{"compound": "bare Mo(110) surface", "system": "surface Mo atom (bonded to 10 Mo, and to Ge of the adsorbate; 0.1 Å above the adsorbate-free surface's top heavy atom) beside reacted GeH4 (split into GeH (on Mo) and 3 × H (on Mo)), coverage 0.89 per nm²", "method": "r²SCAN ΔSCF on r²SCAN+rVV10 geometries", "remark": "its lab check passed, but had no case like this; other products may be lower", "Mo 3d5/2 binding energy (referenced to the Fermi level, calibrated to one measured line) [eV]": 227.77, "Mo 3d5/2 CLS relative to the substrate component [eV]": -0.13, "Mo 3d5/2 XPS shift due to initial-state effects, measured from the substrate's own peak [eV]": 0.00, "ΔBE_final(Mo 3d5/2) vs. substrate peak [eV]": -0.13}